Simulation summary

A surface O atom (bonded to 2 Si, and to Al of the adsorbate; 1.9 Å below the adsorbate-free surface's top heavy atom) beside reacted AlMe3 (split into C2H6Al (on O) and CH3 (on Si)) on dried a-SiO2 slab with a free OH coverage of 1.4 nm⁻² and strained Si exposed at the surface (coverage 0.69 × 10¹⁴ cm⁻²) was studied in HSE06 ΔSCF on r2SCAN+rVV10 geometries (remark: its lab check passed, but had no case like this; one small patch, and a learned potential made the glass; the surface is metastable, as it has a lower form; other products may be lower), where its core-level O 1s binding energy (from the vacuum level of the adsorbate-free surface, calibrated to one measured line) equals 538.94 eV and its core-level O 1s binding-energy shift (relative to the substrate's own line) equals 0.78 eV.

Within PBEsol ΔSCF on r2SCAN+rVV10 geometries, a surface O atom (bonded to 2 Hf; accepting an H bond from N; 1.4 Å below the adsorbate-free surface's top heavy atom) beside reacted Hf(NMe2)4 (turned into C8H25HfN4 (with H from the slab, on Hf and O)) on amorphous HfO2 with 6.7 OH groups/nm² (coverage 0.84 × 10¹⁴ cm⁻²) (remark: its lab check passed, but had no case like this; one small patch, and a learned potential made the glass; other products may be lower) is found to have a core-level O 1s binding energy (from the vacuum level of the adsorbate-free surface, calibrated to one measured line) of 534.37 eV and a core-level O 1s binding-energy shift (relative to the substrate's own line) of -0.14 eV.

Within PBEsol ΔSCF on r2SCAN+rVV10 geometries, an O atom (bonded to C, and to Al of the surface) of intact adsorbed RuCpEt(CO)2 on amorphous Al2O3 with 7.2 OH groups/nm² (coverage 0.90 × 10¹⁴ cm⁻²) (remark: its lab check passed, but had no case like this; one small patch, and a learned potential made the glass; the surface is metastable, as it has a lower form) is found to have a core-level O 1s binding energy (from the vacuum level of the adsorbate-free surface, calibrated to one measured line) of 538.85 eV and a core-level O 1s binding-energy shift (relative to the substrate's own line) of 2.81 eV.